Relaxed structures from a DFT study of Ga on Hf's site near the interface of amorphous HfO2 on amorphous In3GaZn2O8

They can include metastable forms and reference structures, such as a clean host or a free molecule. Learned potentials proposed many of the starting structures, and made any amorphous part.

A periodic cell (Ga21Hf79In60O320Zn40, net moment 1 μB), relaxed in HSE06:
520
Lattice="11 11 0 -11 11 0 0 0 26.6804" pbc="T T T"
O 4.35 5.787 0.326
In 1.718 9.246 0.269
O 4.339 16.78 0.323
In 1.721 20.242 0.265
O -5.949 11.024 0.526
O 5.047 11.038 0.532
Ga 0.831 4.078 0.748
O -7.519 8.288 0.713
O 3.478 8.293 0.717
Ga 0.832 15.08 0.76
O -0.494 5.396 0.918
O -0.493 16.397 0.917
In -1.359 1.825 0.954
In -1.361 12.827 0.96
O 0.406 7.789 1.119
Zn -5.928 12.882 1.104
Zn 5.065 12.895 1.114
O 0.414 18.782 1.113
O -3.968 5.311 1.425
Zn -4.099 7.395 1.421
Zn 6.904 7.4 1.42
O -3.965 16.314 1.429
O -3.575 9.675 1.472
O 7.43 9.679 1.467
O -2.146 7.359 1.561
O -2.142 18.362 1.562
In -1.394 9.401 1.794
In -1.392 20.405 1.792
O 0.604 2.588 1.908
O 0.693 10.219 1.898
In -9.097 11.941 1.922
In 1.902 11.946 1.932
O 0.602 13.592 1.917
O 0.694 21.215 1.892
O 1.941 5.074 1.952
In -6.149 9.521 1.96
In 4.85 9.527 1.956
O 1.94 16.07 1.972
In 3.659 6.534 2.101
In 3.659 17.529 2.102
Zn -3.789 11.412 2.312
Zn 7.213 11.42 2.302
In -2.104 5.276 2.353
Ga 0.729 6.461 2.401
O -7.437 13.149 2.428
O 3.558 13.158 2.44
Zn -5.064 15.136 2.437
Zn 5.942 15.14 2.449
In -2.1 16.279 2.352
Ga 0.734 17.466 2.405
O -1.77 11.416 2.485
O 9.233 11.418 2.485
O -4.552 13.289 2.509
O 6.449 13.293 2.513
O -1.827 3.213 2.765
O -5.624 7.629 2.756
O 5.378 7.634 2.754
O -1.824 14.217 2.773
O -7.894 10.41 2.916
O 3.105 10.411 2.92
Zn 3.02 3.821 3.245
O 2.114 7.363 3.263
Zn 3.023 14.824 3.279
O 2.118 18.372 3.262
O 4.601 5.042 3.435
O 4.603 16.044 3.442
O 5.759 10.714 3.547
O -5.243 10.708 3.554
O -0.516 5.99 3.655
In 1.516 9.255 3.689
O -0.508 16.986 3.657
In 1.518 20.261 3.693
O -0.761 9.104 3.883
Zn -6.805 11.844 3.85
Zn 4.195 11.845 3.854
O -0.756 20.103 3.882
In -0.006 3.334 4
Zn -3.229 13.443 3.965
Zn 7.768 13.446 3.975
In 0.001 14.353 4.01
O -3.116 5.63 4.239
O -3.105 16.638 4.239
O 0.646 1.271 4.316
O 0.643 12.287 4.319
In -1.075 11.121 4.528
In 9.921 11.117 4.53
O 1.836 3.993 4.721
In -5.254 6.586 4.665
In 5.753 6.59 4.655
In -1.785 7.395 4.671
In -1.781 18.396 4.671
O 1.843 15 4.761
O -3.743 8.102 4.87
O 7.262 8.108 4.865
O -3.01 11.68 4.943
O 7.989 11.683 4.945
In -4.39 9.94 5.33
In 6.607 9.944 5.322
O -7.556 12.296 5.511
O 3.442 12.316 5.511
O -1.219 3.66 5.63
O -1.204 14.683 5.645
O 3.81 6.912 5.659
O -9.179 9.304 5.743
O 1.814 9.301 5.736
O -3.934 14.099 5.672
O 7.046 14.099 5.682
O 3.804 17.905 5.675
Ga -2.925 4.655 5.85
Ga -2.913 15.662 5.849
In 2.575 5.264 6.176
In 2.578 16.262 6.232
O -6.282 9.699 6.329
O 4.712 9.712 6.311
In -9.495 12.089 6.264
In 1.501 12.107 6.265
O -4.691 16.52 6.338
O -4.698 5.52 6.352
Ga -7.677 8.466 6.515
Ga 3.323 8.472 6.501
O -0.383 11.022 6.536
O 10.621 11.007 6.535
O -1.125 7.915 6.553
O -1.115 18.904 6.555
Zn -5.5 14.588 6.821
Ga -6.763 11.394 6.921
Ga 4.231 11.403 6.917
Zn 5.49 14.598 6.877
Zn 0.288 9.164 6.976
In -3.391 12.427 6.951
In 7.596 12.428 6.955
Zn 0.296 20.152 6.986
O -3.578 10.363 7.21
O 7.407 10.364 7.204
O 3.812 4.218 7.411
O -2.198 5.292 7.446
O 0.983 5.496 7.425
O -5.45 12.566 7.393
O 5.539 12.574 7.402
O 3.819 15.265 7.5
O -2.203 16.3 7.457
O 0.999 16.493 7.501
In -0.444 3.946 7.656
In -0.45 14.956 7.678
O 0.828 2.222 7.923
Ga -1.862 7.021 7.94
O -8.282 11.266 7.925
O 2.709 11.272 7.913
O 0.824 13.235 7.93
Ga -1.864 18.031 7.947
O -1.943 2.296 8.069
O -1.943 13.302 8.076
Zn -4.652 6.048 8.174
O 2.793 8.104 8.227
Zn -4.633 17.045 8.161
O 2.783 19.096 8.241
In -0.725 11.568 8.582
In 10.271 11.559 8.572
O -3.472 7.538 8.74
O 7.52 7.544 8.735
O -4.679 15.073 8.776
O 6.32 15.081 8.809
Zn 1.446 6.702 8.922
O 0.45 9.761 8.862
O 0.45 20.749 8.872
Zn 1.453 17.705 8.994
In -3.972 9.641 9.089
In 7.004 9.644 9.082
O -0.6 6.993 9.283
O -0.614 18.004 9.303
In 4.284 4.447 9.443
Zn -5.595 12.316 9.409
Zn 5.398 12.311 9.418
Zn -8.886 12.901 9.366
Zn 2.106 12.927 9.37
In -8.414 9.756 9.537
In 2.587 9.771 9.528
In 4.292 15.459 9.546
O -5.979 10.384 9.573
O 4.996 10.38 9.568
O 9.007 10.025 9.732
O -3.729 12.271 9.742
O 7.267 12.257 9.726
In -3 3.35 9.755
O -0.984 4.213 9.784
O -5.744 6.41 9.838
O 5.24 6.4 9.808
O -1.978 10.033 9.753
In -3.01 14.354 9.763
O -1.004 15.222 9.805
O -7.027 13.456 9.899
O 3.965 13.451 9.893
O 2.631 5.575 10.112
Ga -0.488 8.778 10.265
O 2.648 16.643 10.259
Ga -0.529 19.787 10.267
O -0.613 1.168 10.528
O -0.612 12.198 10.535
O 1.333 8.022 10.67
O 2.294 11.441 10.739
O 1.302 19.027 10.717
Ga -1.209 5.881 10.779
O -8.694 11.418 10.752
Ga -1.241 16.89 10.789
In -4 7.038 10.985
In 6.954 7.041 10.989
In 3.696 7.148 11.058
O 1.608 2.902 11.172
O -3 5.253 11.17
O -4.362 9.052 11.159
O 6.629 9.066 11.153
In 8.48 11.563 11.25
O 1.619 13.951 11.195
O -3.037 16.254 11.172
In 3.77 18.157 11.159
O -1.835 7.645 11.32
In -2.51 11.577 11.259
O -1.876 18.643 11.331
O -7.433 9.127 11.528
O 3.548 9.129 11.525
Ga -5.845 10.108 11.529
Ga 5.135 10.103 11.539
In -0.428 2.998 11.58
In -0.425 14.024 11.603
O -2.516 2.691 11.781
Zn -10.267 11.363 11.842
Zn 0.735 11.37 11.845
O -2.529 13.706 11.81
In -7.444 12.898 11.933
In 3.546 12.896 11.925
In 1.982 4.75 11.993
O -0.157 9.65 12.09
O 4.03 15.045 12.124
In 2.017 15.764 12.111
O -0.235 20.669 12.091
O 3.977 4.014 12.2
O -0.156 5.181 12.171
O -5.577 11.855 12.233
O 5.407 11.858 12.222
O -0.152 16.223 12.171
O 5.377 6.766 12.524
O -5.588 6.726 12.556
In 1.4 8.281 12.791
In 1.288 19.306 12.789
Zn -2.922 4.218 12.927
O 2.616 6.534 12.871
Zn -3.049 15.218 12.924
O -2.926 10.678 13.037
O 8.04 10.69 13.032
In -1.841 8.775 13.078
In -1.929 19.777 13.086
O -0.169 1.508 13.164
O -0.174 12.512 13.161
O 2.589 17.585 13.16
Ga 4.833 5.18 13.266
Ga 4.979 16.069 13.275
O -8.375 11.991 13.575
O 2.623 11.993 13.579
O -5.796 9.819 13.669
O 5.175 9.842 13.683
O -0.264 7.476 13.827
O 6.412 15.095 13.81
O -4.713 15.249 13.858
O -0.336 18.48 13.858
O 1.281 3.943 13.976
Zn -5.106 8.02 13.989
Zn 5.783 8.021 13.998
O 1.215 14.933 13.953
O -3.239 7.758 14.121
O 7.671 7.76 14.128
Hf -4.629 11.368 14.206
Hf 6.348 11.396 14.211
Zn -7.626 10.344 14.321
O -1.762 4.639 14.43
Hf 0.066 5.604 14.385
Zn 3.357 10.339 14.364
O -1.849 15.596 14.421
Hf -0.056 16.573 14.363
O 2.225 19.754 14.645
Hf 1.204 2.039 14.675
O 2.224 8.746 14.727
Zn -1.215 11.749 14.686
Zn 9.793 11.723 14.707
Hf 1.204 13.028 14.686
O 4.321 16.291 15.009
O 4.222 5.455 15.104
O -5.749 12.905 15.099
O 5.232 12.927 15.108
Hf 3.131 17.985 15.337
O -10.507 10.941 15.395
O 0.49 10.983 15.398
O -2.917 11.457 15.399
O 8.07 11.457 15.396
Zn -2.662 6.701 15.566
Zn -2.744 17.707 15.571
O -0.543 2.432 15.659
Ga 3.063 7.292 15.683
O 4.828 7.902 15.703
O -6.103 7.959 15.676
O -0.545 13.451 15.664
O 1.606 6.097 15.805
Hf -5.103 14.827 15.814
Hf 5.844 14.901 15.781
O 1.468 16.922 15.805
O -0.91 5.96 16.249
O -5.127 10.74 16.181
O 5.841 10.743 16.174
O -8.519 13.362 16.229
O 2.468 13.396 16.234
O -1.005 16.951 16.247
O -7.87 10.7 16.282
O 3.102 10.739 16.317
Hf -1.705 3.873 16.419
O -4.025 5.461 16.383
O -3.483 13.807 16.389
O 7.515 13.826 16.389
Hf -1.706 14.876 16.444
O -4.115 16.472 16.403
Hf -9.628 9.736 16.673
Hf 1.34 9.787 16.708
Hf -6.651 12.183 16.846
Hf 4.351 12.217 16.85
O -3.329 7.931 17.073
O 7.633 7.936 17.072
Hf -5.168 8.913 17.195
Hf 5.802 8.925 17.203
Hf -3.191 11.895 17.329
Hf 7.802 11.938 17.319
O -6.349 14.398 17.326
O 4.68 14.395 17.346
O 2.486 18.818 17.258
O 2.506 7.948 17.43
O -0.187 8.298 17.404
O -0.203 19.297 17.379
O 0.194 4.132 17.57
Hf 0.68 6.422 17.644
O 0.142 15.126 17.601
Hf 0.652 17.43 17.639
O -1.5 10.689 17.679
O 9.477 10.701 17.673
Hf 2.067 3.328 17.907
Hf 2.023 14.323 17.918
O -1.724 2.1 18.236
O -2.317 4.682 18.198
O -2.373 15.667 18.207
Hf -3.886 6.023 18.349
O -5.036 12.276 18.314
O 5.958 12.281 18.317
O -1.751 13.085 18.255
Hf -1.962 19.823 18.344
O -5.672 7.39 18.438
Hf -1.939 8.811 18.362
Hf -3.931 17.04 18.368
O 5.324 7.411 18.469
O -6.483 9.896 18.516
O 4.517 9.911 18.539
O -3.757 10.031 18.519
O 7.225 10.03 18.514
O -9.698 10.686 18.469
O 1.283 10.714 18.503
O 2.203 5.201 18.719
O -7.61 12.877 18.673
O 3.367 12.899 18.684
O 2.186 16.193 18.709
O 0.928 2.157 19.118
O 0.897 13.164 19.144
Hf -0.493 0.584 19.22
Hf -0.513 11.586 19.257
O -5.027 15.807 19.326
O 6.012 15.806 19.322
Hf -0.911 3.697 19.426
Hf -7.363 8.153 19.394
Hf 3.611 8.177 19.403
Hf 5.254 14.001 19.447
Hf -0.947 14.698 19.44
O -0.291 5.885 19.512
O -2.631 7.196 19.51
Hf -5.746 13.99 19.457
O -0.307 16.895 19.501
O -2.646 18.205 19.504
O 1.503 7.743 19.811
O 1.522 18.737 19.75
O -0.98 9.513 20.02
Hf -5.094 10.695 20.028
Hf 5.909 10.711 20.034
O -0.966 20.502 19.99
Hf -8.489 11.687 20.092
Hf 2.504 11.703 20.107
O 6.837 13.442 20.514
O -4.162 13.452 20.52
Hf 1.548 5.8 20.647
Hf 1.538 16.799 20.634
O -1.143 1.961 20.692
O -2.266 4.502 20.719
O 3.637 6.577 20.665
O -8.269 9.727 20.739
O -6.467 12.04 20.725
O 4.525 12.052 20.73
O -1.169 12.971 20.719
O -2.292 15.524 20.722
O 3.639 17.569 20.653
O 2.725 9.743 20.756
O -5.922 9.032 20.903
O 5.087 9.063 20.934
O 0.504 4.006 21.04
O -10.348 11.202 20.997
O 0.642 11.214 21.024
O 0.48 15.022 21.043
Hf -1.679 6.342 21.148
O 4.313 14.702 21.149
Hf -1.687 17.358 21.139
Hf 0.714 9.098 21.218
O -6.691 14.692 21.154
Hf 0.718 20.09 21.187
O -3.671 10.636 21.381
O 7.351 10.649 21.375
O -8.684 12.933 21.718
O 2.307 12.955 21.728
O 0.113 6.984 21.908
O 0.12 17.999 21.878
Hf -3.499 3.498 21.993
Hf -3.498 14.502 22.005
Hf 0.333 2.161 22.075
O -2.935 7.613 22.106
Hf 0.323 13.173 22.091
O -2.943 18.617 22.104
Hf 4.401 5.504 22.232
Hf 4.403 16.501 22.228
O -4.579 5.219 22.384
O -4.581 16.219 22.392
O 2.272 5.646 22.546
O 2.267 16.65 22.531
Hf -7.087 9.148 22.599
Hf 3.914 9.158 22.609
Hf -2.777 9.528 22.668
Hf 8.223 9.532 22.664
Hf -6.833 13.158 22.659
Hf 4.165 13.164 22.659
O 1.975 8.576 22.836
O -0.763 9.41 22.812
O 1.975 19.574 22.82
O -0.763 20.413 22.794
O -2.138 5.356 23.072
O -6.784 11.044 23.12
O 4.207 11.058 23.129
O -2.134 16.363 23.073
O -2.096 2.622 23.274
O -6.191 7.38 23.269
O 4.802 7.382 23.279
O -4.794 13.369 23.26
O 6.204 13.372 23.258
O -2.093 13.628 23.285
O 4.049 4.057 23.641
O 4.045 15.062 23.635
O 0.609 0.687 23.718
O 0.601 11.695 23.73
O 0.432 3.258 23.817
Hf -3.726 6.592 23.799
Hf 1.356 6.877 23.828
O 0.434 14.269 23.828
Hf -3.723 17.592 23.802
Hf 1.36 17.878 23.82
O -2.374 10.921 24.248
O 8.628 10.918 24.246
O -3.711 8.654 24.264
O 7.293 8.652 24.266
Hf -1.275 4.222 24.551
O -7.782 12.832 24.562
O 3.219 12.848 24.573
Hf -1.278 15.23 24.561
Hf -0.48 10.263 24.699
Hf -3.452 12.709 24.676
Hf 7.547 12.708 24.669
Hf -0.475 21.259 24.686
O -7.239 9.21 24.843
O -0.056 5.918 24.913
O 3.766 9.221 24.852
O -4.855 11.205 24.941
O 6.147 11.203 24.942
O -0.054 16.925 24.907
O -5.233 5.812 25.002
O 5.771 5.816 25.004
O 2.82 17.317 25.039
O 2.819 6.319 25.051
O 0.595 8.518 25.246
O 0.601 19.519 25.238
Hf 1.177 1.912 25.256
Hf -6.864 11.125 25.264
Hf 4.137 11.137 25.272
Hf 1.175 12.916 25.267
O -2.957 3.514 25.479
O -2.572 6.253 25.474
O -2.961 14.516 25.485
O -2.566 17.245 25.477
Hf 3.853 4.352 25.607
Hf -6.499 7.399 25.589
Hf 4.502 7.406 25.588
Hf 3.852 15.342 25.604
Hf -3.699 9.904 26.078
Hf 7.309 9.903 26.073
O -0.142 0.583 26.189
O -0.402 3.13 26.206
O -1.696 9.162 26.219
O -0.145 11.584 26.201
O -0.405 14.131 26.213
O -1.689 20.16 26.215
O 2.166 3.521 26.276
Zn -4.238 4.688 26.305
O 2.164 14.526 26.286
Zn -4.238 15.694 26.308
Hf -0.968 7.119 26.364
O -5.733 14.202 26.412
O 5.269 14.197 26.406
Hf -0.963 18.121 26.363
O -8.614 11.296 26.503
O 2.382 11.302 26.507
O -4.946 8.31 26.554
O 6.053 8.316 26.556
O -3.039 11.97 26.627
O 7.965 11.971 26.623
